Simulation summary

formula, symmetry, case, theory, result
AgPdSrGe₂, I4̄m2, "Zn_{Pd}, sublattice concentration 1/5", r2SCAN, a-axis length 4.446 Å; c 10.43 Å; mean distance between the dopant and its 4 nearest neighbours 2.646 Å; relative change in volume per atom 0.290 %
Sn3GeSi2N8, R3m, -, r2SCAN, a-axis length 5.998 Å; c 14.73 Å
TaNa₂CsS₄, I4̄2m, -, r2SCAN, a-axis length 7.264 Å; c 8.986 Å
Ir₂Fe, P3̄m1, "Ru_{Fe}, sublattice concentration 1/9", r2SCAN, a-axis length 2.699 Å; c 6.496 Å; mean distance between the dopant and its 12 nearest neighbours 2.655 Å; relative change in volume per atom 0.364 %
Ga₆PAs₂Sb₃, P3m1, -, PBEsol, a-axis length 4.143 Å; c 20.29 Å
BiCuSrS₃, Cmcm, -, r2SCAN, a-axis length 3.994 Å; b lattice parameter 13.01 Å; c 10.49 Å
4H-ZnS, P6₃mc, "W_{Zn} (site 1 of 2), sublattice concentration 1/16", HSE06, a-axis length 3.842 Å; c 12.56 Å; mean distance between the dopant and its 4 nearest neighbours 2.345 Å; relative change in volume per atom 0.479 %
Ga₃InPSb₃, P1, "Ge_{Sb} (next to 3 Ga and 1 In), sublattice concentration 1/12", r2SCAN, a-axis length 4.236 Å; b lattice parameter 7.394 Å; c 7.458 Å; mean distance between the dopant and its 4 nearest neighbours 2.471 Å; relative change in volume per atom -1.678 %
AlCu₃, P3m1, -, r2SCAN, a-axis length 2.646 Å; c 16.29 Å
ZnCu₄La₂Si₃, C222, -, r2SCAN, a-axis length 5.890 Å; b lattice parameter 5.902 Å; c 9.919 Å
NaCr3O8, C2/m, "P substituting for O (site 3 of 3), 1 in 24", r2SCAN, a-axis length 8.529 Å; b lattice parameter 5.535 Å; c 7.037 Å; avg. dopant–NN distance 2.198 Å; relative change in volume per atom 5.943 %
TiCs₂F₆, Fm3̄m, "vanadium atom occupying a titanium lattice site, sublattice concentration 1/4", r2SCAN, a-axis length 9.022 Å; mean distance between the dopant and its 6 nearest neighbours 1.848 Å; relative change in volume per atom -0.386 %
GaRu₅Ti₄, P4/mmm, -, r2SCAN, a-axis length 3.065 Å; c 15.15 Å
Sr3Pd2Al9, Immm, "Sn substituting for Al (4-fold site), 5.56% Sn", r2SCAN, a-axis length 4.454 Å; b lattice parameter 10.47 Å; c 12.88 Å; mean distance between the dopant and its 4 nearest neighbours 2.822 Å; relative change in volume per atom 1.677 %
NiCoY₂B₂N₂, P4̄m2, "Zn_{Co}, sublattice concentration 1/4", r2SCAN, a-axis length 3.474 Å; c 7.555 Å; mean distance between the dopant and its 4 nearest neighbours 2.232 Å; relative change in volume per atom 1.381 %
NbAlSr₂O₆, I4/m, "Cl_{O} (site 1 of 2), sublattice concentration 1/24", PBEsol, a-axis length 5.477 Å; c 8.054 Å; mean distance between the dopant and its 2 nearest neighbours 2.322 Å; relative change in volume per atom 3.261 %